At the HSE06 hybrid DFT level, In at a substitutional site next to a single vacancy in alpha-Ge (at the measured lattice, charge -2, spin 1/2, about C2h symmetry, nucleus: In with 6 Ge at 2.83 to 2.86 Å, part of the defect, 2.85 Å from the atom with the most spin) (remark: probably depends on the cell's size; sensitive to the k-mesh; the isotropic part lacks core polarization) shows a ¹¹⁵In hyperfine A-tensor eigenvalue with the smallest absolute value of -265 MHz, a ¹¹⁵In A-tensor principal component (middle in magnitude) of -270 MHz and a largest-magnitude principal component of the indium-115 hyperfine interaction of -274 MHz.

According to HSE06 hybrid DFT, In at the Hf position next to Zr at the Hf position in m-HfO2 (charge +1, spin 1, about C1 symmetry, nucleus: In with 6 O at 2.08 to 2.33 Å, part of the defect, 2.2 Å from the atom with the most spin) (remark: the isotropic part lacks core polarization) has a ¹¹⁵In hyperfine A-tensor eigenvalue with the smallest absolute value of -103 MHz, a ¹¹⁵In A-tensor principal component (middle in magnitude) of -107 MHz and a largest-magnitude principal component of the indium-115 hyperfine interaction of -108 MHz.